Formula; Case; Method; Remark; Result
hydroxylated monoclinic HfO2(-111), with 2.3 terminal OH and 2.3 bridging OH per nm²; "HfCl4 adsorbed on a full inhibitor layer of butanethiol (bound by BuSH + OH* → C4H9S* + H2O; 3.8 per nm²), less one molecule per cell,, 1.31 nm² cell"; r2SCAN+rVV10; -; "shortest Cl–Hf distance between the molecule and the surface (Cl in the molecule, Hf in the surface) 2.68 angstrom; shortest Hf–O distance between the molecule and the surface (Hf in the molecule, O in the surface) 2.23 angstrom; closest approach of the molecule's Hf to any inhibitor S atom 2.54 angstrom; h(Hf) of the precursor above the uppermost heavy atom of the unperturbed layer -3.4 angstrom; adsorbate net charge from Bader analysis -0.16 e"
amorphous SiO2 with 4.1 OH per nm²; "bis(hexafluoroacetylacetonato)copper adsorbed on a full inhibitor layer of (dimethylamino)trimethylsilane (bound by SiMe3(NMe2) + H* → SiC3H9* + C2H7N; 2.8 per nm²), less one molecule per cell,, 1.45 nm² cell, gas at 10 Pa"; transition-state theory on HSE06-D3(BJ)//r2SCAN+rVV10; "not checked against measurements; one patch of a glass that a learned potential made; the slab has a lower form; with estimated vibrations"; log10 of the equilibrium fractional coverage by the intact molecule at 250 °C, ignoring reactions -7.0
amorphous Al2O3 with 7.2 OH/nm²; "reaction O-H* + MoO2(acac)2 → O-MoO2(acac)* + Hacac (MoO2(acac)2 = bis(acetylacetonato)dioxomolybdenum) at a full inhibitor layer of acetylacetone (enol) (bound by Hacac + OH* → C5H7O2* + H2O; 3.6 per nm²), less one molecule per cell,, 1.11 nm² surface unit cell, gas-phase pressure of 10 Pa"; transition-state theory on HSE06-D3(BJ)//r2SCAN+rVV10; "not checked against measurements; from a constrained structure, not a true saddle; one patch of a glass that a learned potential made; the inhibitors move aside, over an unknown barrier; the slab has a lower form; the top may be a constrained point on the way into the layer; with estimated vibrations"; "lg(k_rev/s⁻¹), T = 250 °C 5.7; log10 of the reaction probability per impingement at T = 250 °C -10.0"
wurtzite CoO(0001) with 5.7 bridging OH per nm² (a model of cobalt's native oxide); "reaction [C4H9S]* + MoO2Cl2 → Cl* + [C4H9S]MoO2Cl at a full inhibitor layer of butanethiol (bound by BuSH + OH* → C4H9S* + H2O; 5.7 per nm²), less one molecule per cell,, 1.40 nm² cell"; optB88-vdW//r2SCAN+rVV10; "not checked against measurements; from a constrained structure, not a true saddle; its electronic state is in doubt; the top may be a constrained point on the way into the layer; this method nearly closes the oxide's gap"; TS energy relative to separated reactants 0.33 eV
clean Ru(0001) surface; "reaction TaCl5 → TaCl4* + Cl* at a full inhibitor layer of (dimethylamino)trimethylsilane (bound by SiMe3(NMe2) → SiC5H14N* + ½ H2; 1.9 per nm²), less one molecule per cell,, 1.57 nm² surface unit cell, gas-phase pressure of 10 Pa"; transition-state theory on r2SCAN+rVV10; "not checked against measurements; an unconfirmed saddle; with estimated vibrations"; "Arrhenius activation energy of the reaction from the adsorbed state at 400 °C 0.30 eV; log10 of the frequency factor for reaction of the adsorbed molecule in s⁻¹ at 400 °C 13.2; decadic logarithm of the rate coefficient in s⁻¹ for reaction out of the adsorbed state at 400 °C 11.0; lg(k_rev/s⁻¹), T = 400 °C 10.1; log10 of the site-normalized forward reaction rate in s⁻¹ at 400 °C, treating the reaction as irreversible 4.0"
bare TiN(100); "reaction [C4H7O2]* + Ru(tmm)(CO)3 → [C4H7O2]Ru(tmm)(CO)2* + CO (Ru(tmm)(CO)3 = tricarbonyl(trimethylenemethane)ruthenium) at a full inhibitor layer of butanoic acid (bound by nPrCOOH → C4H7O2* + ½ H2; 5.6 per nm²), 1.78 nm² cell, gas at 10 Pa"; transition-state theory on optB88-vdW//r2SCAN+rVV10; "not checked against measurements; from a constrained structure, not a true saddle; its electronic state is in doubt; the final products' energy is unknown; with estimated vibrations"; "log10(net TOF / s⁻¹) at 150 °C, without competing reactions -84.9; log10(net TOF / s⁻¹) at 250 °C, without competing reactions -69.1; log10(net TOF / s⁻¹) at 350 °C, without competing reactions -58.4"
clean W(110) surface; "reaction TaCl5 → TaCl4* + Cl* at a full inhibitor layer of butanethiol (bound by BuSH → C4H9S* + ½ H2; 6.1 per nm²), less one molecule per cell,, 1.48 nm² surface unit cell"; r2SCAN+rVV10; "the inhibitors move aside, over an unknown barrier; the reference layer relaxed to a lower form"; "reacting Ta-Cl distance at the transition state 3.49 angstrom; reacting Cl-W distance at the transition state 2.41 angstrom"
amorphous Ta2O5 with 4.7 OH per nm²; reaction O-H* + MoCp2H2 → O-MoH2(C5H5)* + CpH (MoCp2H2 = bis(cyclopentadienyl)dihydridomolybdenum), 1.27 nm² cell; r2SCAN+rVV10; "one patch of a glass that a learned potential made; the slab has a lower form"; product-state length of the newly formed Mo–O bond 1.85 angstrom
clean Cu(111) surface; "reaction [C4H3S]* + HfCp(NMe2)3 → NMe2* + [C4H3S]Hf(C5H5)(NMe2)2* (HfCp(NMe2)3 = (cyclopentadienyl)tris(dimethylamido)hafnium) at a full inhibitor layer of thiophene (bound by thiophene → C4H3S* + ½ H2; 4.7 per nm²), less one molecule per cell,, 1.48 nm² surface unit cell, gas-phase pressure of 10 Pa"; transition-state theory on rev-vdW-DF2//r2SCAN+rVV10; "not checked against measurements; from a constrained structure, not a true saddle; with estimated vibrations"; decadic logarithm of the rate coefficient in s⁻¹ for reaction out of the adsorbed state at 250 °C -11.3
Si(100)-(2×1):OH,H (one pair per dimer, OH confined to one side of the dimer row); "reaction O-[C3H9Si]* + MoCl5 → O-MoCl4* + [C3H9Si]Cl at a full inhibitor layer of (dimethylamino)trimethylsilane (bound by SiMe3(NMe2) + H* → SiC3H9* + C2H7N; 3.4 per nm²), less one molecule per cell,, 1.18 nm² surface unit cell, gas-phase pressure of 10 Pa"; transition-state theory on HSE06-D3(BJ)//r2SCAN+rVV10; "not checked against measurements; an electron may have moved between the precursor and the surface; an unconfirmed saddle; its electronic state is in doubt; with estimated vibrations"; decadic logarithm of the rate coefficient in s⁻¹ for reaction out of the adsorbed state at 400 °C -4.7
amorphous Si3N4 with 4.3 NH2 and 4.3 NH per nm²; "reaction N-H* + MoCp2H2 → N-MoH(C5H5)2* + H2 (MoCp2H2 = bis(cyclopentadienyl)dihydridomolybdenum) at a full inhibitor layer of acetic acid (bound by AcOH + NH2* → C2H3O2* + NH3; 4.3 per nm²), 1.16 nm² cell"; rev-vdW-DF2//r2SCAN+rVV10; "not checked against measurements; a spectator ligand has slipped on or left its metal; an unconfirmed saddle; its edge-sharing tetrahedra may be unusually reactive; one patch of a glass that a learned potential made; the slab has a lower form"; "TS energy relative to separated reactants 2.50 eV; surface reaction barrier starting from the adsorbed state 3.25 eV; ΔE_TS = E_TS(with inhibitor) − E_TS(without inhibitor), best site on each surface 0.68 eV"
clean Pt(111) surface; "reaction C4H9S* → C4H9* + S* at a full inhibitor layer of butanethiol (bound by BuSH → C4H9S* + ½ H2; 5.4 per nm²), 1.67 nm² surface unit cell"; transition-state theory on optB88-vdW//r2SCAN+rVV10; "r2SCAN+rVV10 missed its lab check on layers' densities and losses; the reference surface relaxed to a lower form; with estimated vibrations"; "Arrhenius activation energy for the forward reaction (250 °C) 0.74 eV; log10 of the first-order rate constant of the forward reaction in s⁻¹ at 250 °C 5.8; log10 of the site-normalized forward reaction rate in s⁻¹ at 250 °C, treating the reaction as irreversible 5.8"
CoSi2(111) terminating in a Si-Co-Si sandwich layer, without adsorbates; "MoO2Cl2 adsorbed on a full inhibitor layer of (dimethylamino)trimethylsilane (bound by SiMe3(NMe2) → SiC5H14N* + H*; 2.7 per nm²), less one molecule per cell,, 1.10 nm² surface unit cell, gas-phase pressure of 10 Pa"; transition-state theory on rev-vdW-DF2//r2SCAN+rVV10; "not checked against measurements; with estimated vibrations"; log10 of the equilibrium fractional coverage by the intact molecule at 400 °C, ignoring reactions 0.0
clean Mo(110) surface; "reaction Mo(CO)6 → Mo(CO)5* + CO* at a full inhibitor layer of N,N-dimethylaniline (bound by PhNMe2 → C8H10N* + ½ H2; 2.0 per nm²), less one molecule per cell,, 1.54 nm² surface unit cell"; r2SCAN+rVV10; "not checked against measurements; an unconfirmed saddle"; "TS energy relative to separated reactants -5.32 eV; surface reaction barrier starting from the adsorbed state 0.22 eV; ΔE_TS = E_TS(with inhibitor) − E_TS(without inhibitor), best site on each surface -0.01 eV"